Relaxed structures from a DFT study of interstitial H in amorphous In-Ta oxide (In:Ta = 5:1)

They can include metastable forms and reference structures, such as a clean host or a free molecule. Learned potentials proposed many of the starting structures, and made any amorphous part.

A periodic cell (HIn50O100Ta10, charge +1), relaxed in r2SCAN:
161
Lattice="12.8012 0 0 0 12.8012 0 0 0 12.8012" pbc="T T T"
O 4.654 1.123 0.048
In 11.94 4.615 0.125
In 8.318 4.431 0.279
O 5.417 7.01 0.264
O 10.967 6.425 0.435
O 10.629 9.245 0.418
In 8.617 0.455 0.62
O 7.534 2.317 0.654
In 4.666 5.036 0.657
O 0.836 6.029 0.727
In 12.385 7.904 0.833
O 10.343 1.659 0.885
In 0.885 1.074 1.023
O 7.244 9.557 1.121
In 7.187 7.336 1.469
O 9.954 4.179 1.593
O 1.093 9.13 1.693
O 4.104 9.246 1.663
Ta 5.757 10.969 1.736
Ta 2.333 10.593 1.849
O 3.989 11.878 1.849
O 7.062 12.295 1.815
In 4.123 1.315 2.016
O 4.765 3.425 2.027
O 0.975 11.911 2.004
O 7.212 5.035 2.074
O 9.722 11.949 2.107
O 12.443 3.912 2.203
In 9.42 9.821 2.151
O 3.517 5.834 2.315
O 2.178 1.898 2.462
Ta 10.578 2.691 2.486
O 12.192 1.25 2.61
O 8.975 7.819 2.557
In 6.878 2.942 2.678
In 1.11 5.747 2.698
O 12.258 7.236 2.893
In 11.778 12.028 3.036
In 3.94 7.715 3.145
O 8.891 1.967 3.167
O 5.767 1.302 3.281
O 6.211 7.402 3.31
O 11.431 9.994 3.476
O 5.764 10.424 3.495
In 0.662 2.744 3.737
O 2.469 10.125 3.724
In 3.88 4.274 3.777
In 10.425 6.891 3.76
In 8.409 12.612 3.767
In 0.529 8.884 3.856
O 1.948 7.246 4.01
O 8.479 10.362 4.083
In 7.241 5.713 4.169
O 1.74 4.491 4.258
O 9.256 5.271 4.308
O 11.309 2.884 4.381
O 6.227 3.913 4.569
In 6.93 8.975 4.687
O 10.396 12.43 4.802
O 3.864 12.586 4.756
O 4.532 8.544 4.934
O 0.282 11.757 4.922
In 4.254 10.583 5.159
In 5.293 1.209 5.283
In 10.217 10.293 5.337
O 7.24 0.279 5.4
O 3.941 2.932 5.438
O 4.465 5.553 5.397
O 11.822 5.81 5.426
O 10.099 8.231 5.409
O 0.779 1.737 5.583
In 1.981 12.746 5.601
In 11.367 1.239 5.824
In 10.376 4.346 5.778
In 1.202 6.153 5.834
O 7.345 7.146 5.82
H 12.713 11.389 5.757
O 0.157 8.26 5.859
O 6.14 10.189 6.218
O 9.893 2.539 6.546
Ta 5.377 4.204 6.563
In 4.535 7.354 6.551
O 2.667 10.839 6.675
O 7.392 4.408 6.869
In 11.195 7.27 6.877
In 2.288 2.833 7.01
In 7.206 11.756 7.004
O 5.942 2.247 7.069
O 1.042 4.492 7.144
O 2.501 7.305 7.056
O 9.057 10.621 7.125
In 1.395 9.259 7.162
O 2.873 0.872 7.25
O 9.585 5.765 7.42
O 12.49 10.639 7.409
In 8.095 2.442 7.463
O 11.662 0.356 7.623
O 5.755 5.948 7.573
Ta 7.708 6.311 7.594
O 3.958 3.985 7.823
O 5.301 11.979 8.145
O 7.788 0.55 8.247
O 7.995 8.19 8.223
O 4.497 8.671 8.166
O 12.626 6.495 8.299
O 10.763 8.745 8.409
In 3.154 11.949 8.473
Ta 9.11 9.594 8.767
Ta 12.107 11.832 8.804
In 5.509 1.128 9.031
O 11.368 4.146 8.975
Ta 0.393 4.727 9.063
O 1.459 3.009 9.187
O 8.726 3.33 9.213
In 3.183 7.476 9.249
O 1.402 8.761 9.165
In 5.49 10.046 9.238
O 1.181 12.136 9.214
O 7.908 5.87 9.52
O 7.511 10.702 9.479
O 10.202 11.421 9.534
O 2.116 5.689 9.604
Ta 9.719 4.785 9.746
In 12.215 7.97 9.779
O 3.58 0.659 9.971
O 5.358 2.94 10.018
In 3.868 4.347 9.96
O 4.734 6.228 10.007
In 8.451 12.713 10.097
O 12.13 0.782 10.212
O 10.529 6.628 10.159
O 3.631 10.673 10.175
In 1.49 1.24 10.25
O 12.368 10.346 10.441
O 6.58 0.535 10.806
O 9.225 9.188 10.806
O 6.073 8.697 10.911
O 0.122 4.978 10.995
In 1.588 9.793 11.011
In 6.436 6.437 11.062
O 9.481 1.266 11.3
O 2.912 8.003 11.354
O 9.846 4.317 11.563
O 0.302 8.014 11.645
In 1.808 6.169 11.731
In 10.717 10.714 11.691
Ta 11.277 1.227 11.837
In 7.393 10.068 11.782
In 3.82 12.304 11.792
In 6.066 2.296 11.875
In 9.844 7.472 11.918
O 3.243 4.632 12
O 1.888 0.533 12.142
O 8.737 11.613 12.07
O 6.351 4.455 12.162
In 4.457 8.819 12.404
O 12.532 2.527 12.483
O 8.062 6.62 12.47
O 5.412 10.836 12.516
O 11.628 12.389 12.633
O 2.574 10.606 12.665

A periodic cell (HIn50O100Ta10, charge +1), relaxed in HSE06:
161
Lattice="12.8012 0 0 0 12.8012 0 0 0 12.8012" pbc="T T T"
O 4.657 1.102 0.044
In 11.96 4.611 0.135
In 8.312 4.423 0.278
O 5.436 7.009 0.272
O 10.993 6.418 0.408
O 10.628 9.237 0.409
In 8.597 0.438 0.625
O 7.519 2.303 0.651
In 4.671 5.048 0.665
O 0.852 6.028 0.739
In 12.387 7.898 0.828
O 10.323 1.608 0.88
In 0.873 1.052 1.015
O 7.238 9.559 1.115
In 7.197 7.348 1.473
O 9.966 4.135 1.554
O 1.077 9.129 1.696
O 4.073 9.235 1.652
Ta 5.741 10.972 1.731
Ta 2.319 10.585 1.845
O 7.05 12.286 1.824
O 3.977 11.871 1.857
In 4.109 1.332 1.994
O 4.748 3.441 2.029
O 0.963 11.899 2.002
O 7.233 5.019 2.078
In 9.422 9.82 2.147
O 9.718 11.929 2.123
O 12.44 3.895 2.199
O 3.548 5.851 2.332
O 2.163 1.875 2.439
Ta 10.578 2.659 2.465
O 8.997 7.825 2.536
O 12.183 1.232 2.594
In 6.866 2.945 2.67
In 1.105 5.75 2.705
O 12.251 7.232 2.891
In 3.938 7.724 3.149
In 11.783 12.021 3.059
O 8.888 1.957 3.15
O 5.731 1.331 3.272
O 6.234 7.404 3.314
O 11.444 10.001 3.505
O 5.741 10.397 3.475
In 0.66 2.736 3.718
O 2.453 10.118 3.718
In 3.884 4.29 3.786
In 10.426 6.92 3.771
In 8.427 12.601 3.771
In 0.527 8.867 3.859
O 1.94 7.232 4.012
O 8.476 10.342 4.083
O 1.744 4.479 4.229
In 7.258 5.717 4.162
O 9.272 5.298 4.304
O 11.298 2.862 4.359
O 6.232 3.937 4.563
In 6.911 8.98 4.689
O 10.396 12.426 4.81
O 3.866 12.587 4.809
O 4.523 8.538 4.939
O 0.283 11.803 4.946
In 4.242 10.58 5.156
In 5.303 1.213 5.272
In 10.195 10.289 5.337
O 7.224 0.248 5.372
O 3.958 2.939 5.443
O 4.452 5.547 5.415
O 11.831 5.807 5.448
O 10.138 8.235 5.42
O 0.78 1.756 5.568
In 1.981 12.767 5.625
In 10.385 4.345 5.747
In 11.368 1.24 5.831
In 1.207 6.165 5.847
O 7.368 7.149 5.812
H 12.722 11.405 5.765
O 0.179 8.258 5.867
O 6.128 10.208 6.194
O 9.893 2.551 6.526
Ta 5.382 4.204 6.557
In 4.524 7.354 6.559
O 2.67 10.835 6.688
O 7.386 4.407 6.873
In 11.205 7.262 6.89
In 2.3 2.853 7.018
In 7.196 11.759 7
O 5.956 2.241 7.062
O 2.504 7.317 7.065
O 9.043 10.612 7.128
O 1.072 4.513 7.155
In 1.395 9.265 7.176
O 2.829 0.887 7.278
O 9.583 5.766 7.414
O 12.505 10.639 7.426
In 8.108 2.445 7.466
O 5.764 5.959 7.549
O 11.661 0.34 7.617
Ta 7.712 6.314 7.58
O 3.983 3.98 7.833
O 7.809 0.545 8.227
O 8.009 8.185 8.218
O 4.518 8.658 8.185
O 5.303 11.985 8.159
O 12.633 6.502 8.314
O 10.76 8.742 8.412
In 3.153 11.952 8.476
Ta 9.108 9.589 8.769
Ta 12.109 11.83 8.807
In 5.501 1.131 9.036
O 11.384 4.17 8.994
Ta 0.405 4.732 9.077
O 1.435 3.01 9.185
O 8.745 3.352 9.187
O 1.412 8.761 9.174
O 1.179 12.143 9.209
In 3.189 7.484 9.26
In 5.48 10.051 9.254
O 7.909 5.883 9.509
O 7.505 10.691 9.48
O 10.201 11.411 9.531
O 2.133 5.692 9.615
Ta 9.717 4.806 9.732
In 12.217 7.975 9.781
O 3.575 0.647 9.973
O 5.322 2.924 10.042
In 3.897 4.379 9.967
O 4.757 6.246 10.008
In 8.45 12.708 10.082
O 12.132 0.777 10.21
In 1.487 1.237 10.23
O 10.533 6.643 10.163
O 3.63 10.679 10.176
O 12.367 10.339 10.441
O 6.597 0.563 10.782
O 9.22 9.186 10.81
O 6.076 8.707 10.925
O 0.146 4.976 11.006
In 1.584 9.778 11.02
In 6.45 6.436 11.069
O 9.486 1.255 11.274
O 2.921 8.006 11.364
O 9.797 4.349 11.541
O 0.308 8.012 11.643
In 1.812 6.173 11.737
In 10.71 10.701 11.683
Ta 11.265 1.209 11.828
In 7.393 10.066 11.787
In 3.788 12.303 11.793
In 6.061 2.289 11.877
In 9.844 7.461 11.92
O 3.267 4.672 12
O 1.882 0.569 12.131
O 8.725 11.614 12.066
O 6.351 4.453 12.17
In 4.473 8.801 12.411
O 12.493 2.516 12.495
O 8.063 6.628 12.479
O 5.396 10.827 12.526
O 11.617 12.372 12.606
O 2.536 10.63 12.664

A periodic cell (HIn50O100Ta10, charge -1), relaxed in r2SCAN:
161
Lattice="12.8012 0 0 0 12.8012 0 0 0 12.8012" pbc="T T T"
O 4.683 1.101 0.034
In 11.855 4.43 0.156
O 5.428 6.987 0.313
In 8.372 4.358 0.36
O 10.65 9.123 0.44
O 11.18 6.343 0.465
In 8.503 0.355 0.578
O 7.527 2.285 0.62
In 4.634 5.03 0.655
In 12.505 7.945 0.836
O 1.551 6.866 0.876
In 1.044 1.388 1.015
O 10.274 1.401 0.952
O 7.152 9.485 1.137
In 7.22 7.293 1.503
O 10.124 3.931 1.597
O 4.052 9.268 1.672
O 0.89 9.438 1.737
Ta 5.731 10.899 1.735
O 0.381 4.154 1.831
Ta 2.279 10.721 1.829
O 6.999 12.261 1.818
O 4.002 11.888 1.852
O 1.075 12.158 1.935
In 4.149 1.275 2.008
O 4.776 3.401 1.992
O 9.646 11.808 2.039
O 7.301 5.029 2.118
In 9.56 9.744 2.254
O 3.685 5.793 2.429
O 12.289 1.473 2.467
O 9.045 7.755 2.538
O 2.301 2.006 2.57
In 1.331 5.847 2.602
Ta 10.396 2.358 2.651
In 6.787 2.96 2.658
O 12.307 7.246 2.898
In 11.865 12.143 2.924
In 3.979 7.731 3.131
O 8.591 1.995 3.152
O 5.735 1.288 3.304
O 6.27 7.408 3.36
O 11.451 10.082 3.48
O 5.744 10.399 3.511
In 0.648 2.944 3.662
In 10.497 6.803 3.748
O 2.392 10.264 3.735
In 8.412 12.553 3.724
In 3.905 4.202 3.822
In 0.519 8.922 3.856
O 10.42 0.571 4.011
O 2.006 7.353 3.993
O 11.351 3.23 4.101
In 7.248 5.701 4.233
O 8.529 10.331 4.158
O 1.802 4.598 4.323
O 9.251 5.287 4.391
O 6.183 3.916 4.572
In 6.933 8.992 4.74
O 0.032 12.216 4.836
O 3.828 12.592 4.831
O 4.515 8.528 4.945
In 4.183 10.569 5.145
In 5.306 1.161 5.293
O 7.275 0.241 5.387
O 10.116 8.153 5.39
In 10.315 10.178 5.442
O 0.776 1.959 5.536
O 3.954 2.882 5.49
O 4.449 5.501 5.482
O 11.853 5.779 5.454
In 1.855 12.755 5.504
In 11.567 0.986 5.757
In 10.444 4.277 5.759
In 1.243 6.155 5.805
O 7.278 7.128 5.908
O 0.15 8.234 5.852
H 10.524 11.794 5.946
O 6.056 10.19 6.218
O 10.023 2.404 6.399
Ta 5.365 4.141 6.612
In 4.581 7.322 6.559
O 2.622 10.819 6.659
O 7.399 4.329 6.864
In 11.192 7.199 6.891
In 2.223 2.829 6.987
In 7.167 11.725 6.991
O 5.98 2.181 7.077
O 2.527 7.291 7.056
O 1.062 4.545 7.218
In 1.385 9.232 7.16
O 8.805 10.399 7.204
O 2.598 0.819 7.268
In 8.207 2.348 7.362
O 9.582 5.701 7.456
O 5.747 5.854 7.642
Ta 7.696 6.219 7.645
O 12.499 10.504 7.597
O 11.777 0.344 7.694
O 3.942 3.888 7.867
O 5.289 11.992 8.14
O 7.841 0.493 8.217
O 4.546 8.617 8.184
O 12.604 6.489 8.354
O 7.906 8.048 8.37
O 10.678 8.66 8.389
In 3.119 11.947 8.433
Ta 9.029 9.484 8.826
Ta 12.101 11.764 8.863
In 5.526 1.131 9.033
O 11.4 4.12 9.036
O 8.816 3.244 9.127
Ta 0.41 4.731 9.117
O 1.451 3.007 9.23
O 1.415 8.734 9.157
In 3.197 7.455 9.255
In 5.465 10.031 9.269
O 1.204 11.984 9.382
O 10.167 11.328 9.514
O 7.887 5.724 9.562
O 7.461 10.639 9.588
O 2.11 5.694 9.654
Ta 9.723 4.723 9.764
In 12.18 8.007 9.764
O 3.578 0.664 9.929
O 5.365 2.948 10.028
In 3.827 4.314 9.994
O 4.724 6.181 10.07
In 8.447 12.638 10.08
In 1.463 1.194 10.217
O 10.508 6.564 10.192
O 3.644 10.692 10.155
O 12.136 0.666 10.298
O 12.303 10.249 10.476
O 6.604 0.546 10.789
O 6.04 8.619 10.941
O 9.201 9.083 10.88
In 1.586 9.824 10.96
O 0.154 4.94 11.1
In 6.454 6.389 11.1
O 9.498 1.168 11.293
O 2.917 8.055 11.298
O 9.82 4.253 11.591
O 0.275 7.975 11.598
In 10.655 10.596 11.722
In 1.774 6.204 11.777
In 7.364 9.971 11.813
In 3.814 12.31 11.766
Ta 11.251 1.04 11.93
In 6.074 2.306 11.869
O 3.196 4.606 12.033
In 9.932 7.368 12.007
O 8.687 11.539 12.045
O 1.946 0.664 12.146
O 6.366 4.449 12.22
In 4.428 8.769 12.436
O 12.442 2.428 12.469
O 8.114 6.557 12.52
O 5.377 10.806 12.507
O 2.524 10.66 12.647
O 11.618 12.19 12.688

A periodic cell (HIn50O100Ta10, charge -1), relaxed in HSE06:
161
Lattice="12.8012 0 0 0 12.8012 0 0 0 12.8012" pbc="T T T"
O 4.671 1.094 0.026
In 11.873 4.43 0.172
O 5.446 6.975 0.317
In 8.367 4.343 0.36
O 11.19 6.338 0.445
O 10.663 9.125 0.425
In 8.49 0.338 0.594
O 7.512 2.272 0.621
In 4.65 5.032 0.665
In 12.508 7.93 0.827
O 10.253 1.375 0.948
O 1.516 6.818 0.864
In 1.003 1.313 1.005
O 7.098 9.475 1.111
In 7.23 7.306 1.503
O 10.127 3.897 1.585
O 4.028 9.254 1.659
O 0.909 9.399 1.738
Ta 5.71 10.897 1.722
Ta 2.271 10.702 1.826
O 6.98 12.248 1.816
O 0.364 4.169 1.856
O 3.981 11.882 1.85
O 1.038 12.111 1.942
In 4.133 1.29 1.988
O 4.764 3.42 2.01
O 7.316 5.012 2.118
O 9.63 11.798 2.064
In 9.61 9.746 2.261
O 3.7 5.815 2.432
O 12.271 1.451 2.466
O 2.267 1.964 2.522
O 9.068 7.772 2.514
Ta 10.389 2.334 2.639
In 1.333 5.845 2.609
In 6.783 2.956 2.661
O 12.301 7.249 2.896
In 11.876 12.141 2.993
O 8.587 1.976 3.141
In 3.975 7.742 3.138
O 5.698 1.315 3.297
O 6.293 7.407 3.36
O 11.469 10.083 3.485
O 5.718 10.374 3.487
In 0.653 2.938 3.639
In 10.499 6.825 3.749
O 2.39 10.246 3.728
In 8.423 12.529 3.737
In 3.92 4.236 3.835
In 0.525 8.902 3.856
O 10.417 0.561 4.042
O 2.004 7.338 3.992
O 11.349 3.204 4.09
In 7.267 5.707 4.223
O 8.53 10.301 4.158
O 1.812 4.591 4.311
O 9.267 5.307 4.377
O 6.199 3.942 4.573
In 6.913 8.996 4.733
O 0.048 12.262 4.869
O 3.83 12.587 4.858
O 4.516 8.518 4.95
In 4.176 10.565 5.142
In 5.306 1.161 5.285
O 7.244 0.197 5.358
O 10.15 8.139 5.398
In 10.29 10.151 5.447
O 0.788 1.988 5.531
O 3.978 2.897 5.487
O 4.453 5.502 5.495
O 11.864 5.777 5.471
In 1.869 12.78 5.521
In 10.452 4.285 5.725
In 11.577 1.03 5.766
In 1.252 6.156 5.81
O 7.313 7.126 5.898
O 0.174 8.236 5.855
H 10.582 11.737 5.944
O 6.048 10.207 6.191
O 10.023 2.436 6.399
Ta 5.38 4.141 6.607
In 4.568 7.322 6.57
O 2.627 10.817 6.669
O 7.4 4.325 6.883
In 11.207 7.189 6.905
In 2.239 2.851 6.986
In 7.153 11.728 6.993
O 5.993 2.175 7.07
O 2.529 7.299 7.06
O 1.088 4.563 7.228
In 1.387 9.238 7.173
O 8.787 10.408 7.227
O 2.619 0.845 7.261
In 8.227 2.362 7.395
O 9.583 5.71 7.453
O 5.761 5.866 7.617
Ta 7.705 6.228 7.633
O 12.516 10.503 7.622
O 11.708 0.314 7.677
O 3.968 3.888 7.869
O 7.867 0.49 8.2
O 4.56 8.61 8.199
O 5.29 11.994 8.154
O 12.613 6.498 8.37
O 7.92 8.048 8.363
O 10.673 8.66 8.393
In 3.113 11.96 8.431
Ta 9.026 9.485 8.835
Ta 12.095 11.77 8.86
In 5.505 1.137 9.032
O 8.838 3.269 9.133
O 11.412 4.152 9.055
Ta 0.422 4.735 9.128
O 1.418 3.003 9.216
O 1.429 8.735 9.166
In 3.202 7.463 9.264
In 5.444 10.038 9.288
O 1.185 12.054 9.325
O 10.158 11.317 9.531
O 7.897 5.742 9.558
O 7.446 10.629 9.597
O 2.132 5.692 9.658
Ta 9.726 4.75 9.768
In 12.182 8.017 9.764
O 3.568 0.659 9.928
O 5.343 2.934 10.046
In 3.871 4.349 9.993
O 4.754 6.204 10.061
O 3.62 10.701 10.147
In 8.436 12.633 10.072
In 1.45 1.205 10.208
O 10.515 6.583 10.206
O 12.119 0.686 10.286
O 12.318 10.262 10.474
O 6.605 0.565 10.76
O 9.192 9.086 10.887
O 6.041 8.626 10.953
In 1.582 9.785 10.987
O 0.18 4.935 11.107
In 6.471 6.387 11.107
O 9.48 1.166 11.278
O 2.934 8.049 11.314
O 9.798 4.279 11.587
O 0.285 7.985 11.592
In 10.651 10.593 11.705
In 1.792 6.194 11.773
In 7.357 9.98 11.812
In 3.782 12.31 11.762
Ta 11.224 1.047 11.909
In 6.071 2.292 11.869
O 3.236 4.638 12.024
In 9.927 7.367 12.016
O 8.673 11.542 12.048
O 1.928 0.669 12.129
O 6.372 4.441 12.222
In 4.455 8.746 12.442
O 12.412 2.419 12.49
O 8.116 6.562 12.53
O 5.346 10.807 12.502
O 2.488 10.676 12.647
O 11.588 12.199 12.645

A periodic cell (HIn50O100Ta10, charge +1), relaxed in r2SCAN:
161
Lattice="12.8012 0 0 0 12.8012 0 0 0 12.8012" pbc="T T T"
O 4.569 1.135 0.051
In 11.959 4.625 0.124
In 8.296 4.43 0.34
O 5.383 6.999 0.293
O 10.968 6.429 0.439
O 10.624 9.244 0.446
In 8.581 0.411 0.649
O 7.502 2.293 0.685
In 4.646 5.02 0.699
O 0.856 6.108 0.726
O 10.272 1.696 0.838
In 12.39 7.922 0.803
In 0.909 1.127 0.953
O 7.119 9.5 1.097
In 7.119 7.343 1.546
O 9.944 4.204 1.651
O 1.056 9.129 1.689
O 4.025 9.227 1.701
Ta 5.729 10.914 1.728
Ta 2.264 10.605 1.809
O 3.968 11.84 1.84
O 7.031 12.239 1.825
O 0.934 11.951 1.855
In 4.126 1.267 2.057
O 4.762 3.417 2.079
O 7.167 5.079 2.132
O 9.732 11.987 2.112
O 12.513 3.996 2.171
O 3.511 5.856 2.346
In 9.57 9.861 2.25
O 2.178 1.901 2.428
O 12.175 1.347 2.492
Ta 10.542 2.677 2.495
In 6.863 2.927 2.718
In 1.001 5.753 2.709
O 8.84 7.937 2.73
O 12.169 7.299 2.894
In 11.816 12.122 3.034
O 8.88 1.959 3.16
In 3.873 7.73 3.21
O 5.778 1.263 3.291
O 6.122 7.454 3.426
O 11.475 10.079 3.515
O 5.776 10.306 3.483
In 0.674 2.747 3.708
O 2.283 10.256 3.712
In 3.859 4.306 3.787
In 10.372 6.95 3.815
In 8.378 12.61 3.804
In 0.485 8.903 3.903
O 1.831 7.22 4.026
O 8.597 10.423 4.141
O 11.328 2.91 4.328
O 1.751 4.501 4.262
In 7.137 5.691 4.252
O 9.2 5.363 4.4
In 7.183 8.983 4.632
O 3.831 12.606 4.645
O 6.391 3.764 4.65
O 10.251 12.511 4.824
O 0.034 12.334 4.863
O 3.969 8.6 5.09
In 4.317 10.636 5.075
In 5.244 1.209 5.298
O 4.749 5.568 5.303
O 7.127 0.185 5.41
O 3.988 2.99 5.437
O 11.847 5.837 5.426
O 10.185 8.344 5.446
In 10.4 10.465 5.485
In 1.911 12.732 5.484
O 0.875 1.918 5.627
In 11.514 1.154 5.75
In 10.389 4.333 5.755
In 1.23 6.056 5.838
O 7.214 7.173 5.902
O 0.273 8.434 6.022
O 6.134 10.046 6.148
O 9.955 2.501 6.48
In 4.872 7.401 6.47
Ta 5.438 4.162 6.59
O 2.674 10.884 6.591
O 7.447 4.373 6.933
In 11.239 7.283 6.877
In 2.321 2.81 6.995
O 2.742 6.969 7.026
In 2.072 8.96 6.956
In 7.151 11.674 7.002
O 2.991 0.849 7.101
O 5.976 2.221 7.089
H 12.385 9.88 7.13
O 1.034 4.454 7.178
O 8.975 10.572 7.174
O 11.93 10.736 7.199
In 8.177 2.364 7.438
O 9.615 5.778 7.419
O 5.787 5.888 7.642
O 11.456 0.421 7.668
Ta 7.748 6.243 7.682
O 3.985 3.957 7.821
O 4.388 8.7 8.089
O 5.292 11.909 8.135
O 7.742 0.503 8.259
O 12.629 6.438 8.299
O 7.96 8.14 8.288
O 10.734 8.705 8.444
In 3.124 11.97 8.382
Ta 9.069 9.552 8.793
Ta 11.975 11.959 8.841
O 1.081 12.188 8.949
In 5.516 1.097 9.011
O 11.385 4.076 9.038
O 1.451 8.73 8.992
Ta 0.402 4.681 9.07
O 1.454 2.957 9.176
O 8.76 3.299 9.196
In 3.239 7.338 9.21
In 5.415 10.013 9.271
O 7.458 10.64 9.526
O 2.133 5.607 9.623
O 7.925 5.824 9.579
O 10.14 11.411 9.582
In 12.254 7.947 9.727
Ta 9.747 4.728 9.799
O 3.549 0.642 9.912
O 5.373 2.897 10.037
In 3.879 4.283 9.979
O 4.767 6.157 10.025
O 3.545 10.696 10.111
In 8.372 12.661 10.126
O 12.078 0.704 10.225
In 1.459 1.193 10.204
O 10.543 6.576 10.172
O 12.38 10.38 10.363
O 6.5 0.478 10.832
O 9.206 9.157 10.84
O 6 8.667 10.917
In 1.615 9.756 10.889
O 0.139 4.97 11.017
In 6.423 6.419 11.132
O 9.427 1.251 11.259
O 2.923 7.962 11.28
O 9.835 4.271 11.618
O 0.302 8.04 11.592
In 1.825 6.149 11.732
In 10.71 10.678 11.681
In 7.352 10.025 11.794
In 3.802 12.292 11.765
Ta 11.195 1.223 11.862
In 6.041 2.264 11.906
In 9.831 7.436 11.912
O 3.25 4.604 12.022
O 1.839 0.459 12.066
O 8.695 11.58 12.088
O 6.344 4.437 12.208
O 12.506 2.51 12.446
In 4.386 8.802 12.443
O 8.047 6.625 12.542
O 5.361 10.825 12.501
O 2.57 10.533 12.616
O 11.537 12.38 12.624

A periodic cell (HIn50O100Ta10, charge +1), relaxed in HSE06:
161
Lattice="12.8012 0 0 0 12.8012 0 0 0 12.8012" pbc="T T T"
O 4.639 1.093 0.043
In 12.001 4.631 0.164
In 8.32 4.399 0.288
O 5.423 7.002 0.267
O 10.998 6.417 0.392
O 10.604 9.232 0.421
In 8.54 0.397 0.649
O 7.49 2.281 0.655
In 4.675 5.031 0.657
O 0.882 6.105 0.723
O 10.228 1.621 0.84
In 12.378 7.911 0.829
In 0.873 1.083 0.988
O 7.208 9.535 1.12
O 10.025 4.131 1.545
In 7.189 7.331 1.475
O 1.065 9.138 1.684
O 4.065 9.232 1.67
Ta 5.702 10.935 1.744
Ta 2.283 10.598 1.835
O 7.011 12.258 1.849
O 0.943 11.916 1.922
O 3.96 11.86 1.857
In 4.1 1.314 2
O 4.746 3.431 2.025
O 7.255 5.009 2.075
O 9.69 11.916 2.112
O 12.563 3.996 2.2
In 9.428 9.801 2.166
O 3.55 5.842 2.314
O 2.156 1.877 2.427
O 12.138 1.289 2.483
Ta 10.534 2.625 2.475
O 8.996 7.796 2.534
In 6.836 2.934 2.673
In 1.091 5.745 2.696
O 12.236 7.242 2.889
O 8.864 1.954 3.133
In 3.933 7.703 3.148
In 11.789 12.06 3.06
O 5.709 1.32 3.288
O 6.228 7.384 3.324
O 11.463 10.02 3.501
O 5.713 10.384 3.492
In 0.673 2.763 3.709
O 2.36 10.171 3.732
In 3.887 4.297 3.779
In 10.425 6.897 3.776
In 8.351 12.545 3.77
In 0.508 8.862 3.865
O 1.931 7.244 3.996
O 8.452 10.287 4.076
In 7.287 5.705 4.161
O 11.317 2.825 4.307
O 1.775 4.511 4.253
O 9.297 5.263 4.324
O 6.253 3.937 4.551
In 6.892 8.96 4.695
O 10.217 12.392 4.808
O 3.8 12.562 4.773
O 4.481 8.531 4.942
O 0.027 12.321 4.879
In 4.201 10.575 5.154
In 5.235 1.165 5.287
In 10.208 10.308 5.314
O 7.153 0.206 5.374
O 3.994 2.946 5.426
O 4.475 5.544 5.407
O 11.847 5.77 5.438
O 10.162 8.239 5.419
O 0.874 1.938 5.609
In 1.875 12.768 5.558
In 11.486 1.07 5.742
In 10.44 4.262 5.73
In 1.223 6.142 5.829
O 7.38 7.131 5.821
O 0.172 8.257 5.888
O 6.102 10.176 6.204
O 9.964 2.445 6.467
Ta 5.404 4.177 6.537
In 4.537 7.335 6.56
O 2.61 10.837 6.667
O 7.413 4.376 6.846
In 11.193 7.21 6.874
O 5.979 2.224 7.044
In 2.317 2.845 6.969
In 7.19 11.72 6.996
O 2.511 7.297 7.063
O 9.051 10.574 7.147
O 2.878 0.865 7.188
O 1.104 4.529 7.183
In 1.429 9.23 7.178
In 8.159 2.378 7.382
O 9.605 5.72 7.417
O 5.778 5.925 7.547
O 11.639 0.307 7.626
Ta 7.726 6.253 7.568
O 12.423 10.536 7.602
O 3.997 3.954 7.813
H 11.798 9.821 7.874
O 7.79 0.517 8.22
O 8.055 8.138 8.229
O 4.503 8.646 8.182
O 5.304 11.964 8.16
O 12.617 6.459 8.291
O 10.812 8.748 8.426
In 3.153 11.982 8.428
Ta 9.081 9.564 8.784
In 5.529 1.131 9.012
O 11.405 4.13 9.026
Ta 12.081 12.01 8.987
O 8.764 3.311 9.11
Ta 0.421 4.703 9.067
O 1.182 12.233 9.136
O 1.46 3.005 9.189
O 1.369 8.729 9.18
In 3.178 7.476 9.263
In 5.448 10.049 9.259
O 7.896 5.836 9.496
O 7.502 10.655 9.464
O 2.141 5.679 9.614
O 10.195 11.437 9.571
Ta 9.708 4.753 9.714
In 12.217 7.834 9.8
In 3.915 4.366 9.935
O 3.6 0.651 9.957
O 5.347 2.92 10.031
O 4.753 6.243 10.008
O 3.584 10.685 10.143
In 8.424 12.694 10.084
O 12.132 0.811 10.244
In 1.543 1.268 10.243
O 10.49 6.614 10.15
O 12.405 10.516 10.507
O 6.573 0.536 10.784
O 9.222 9.18 10.817
O 6.054 8.706 10.921
O 0.153 5.018 11.009
In 1.553 9.785 11.016
In 6.449 6.418 11.067
O 9.471 1.275 11.204
O 2.893 7.992 11.364
O 9.748 4.308 11.522
O 0.242 8.094 11.64
In 1.853 6.137 11.739
In 10.703 10.699 11.714
In 7.374 10.047 11.805
In 3.797 12.287 11.775
Ta 11.196 1.249 11.876
In 6.044 2.276 11.875
In 9.833 7.447 11.917
O 3.285 4.624 11.983
O 1.883 0.557 12.117
O 8.694 11.61 12.062
O 6.354 4.442 12.174
In 4.443 8.792 12.418
O 12.463 2.543 12.505
O 8.053 6.621 12.476
O 5.38 10.815 12.522
O 11.564 12.407 12.613
O 2.556 10.607 12.654
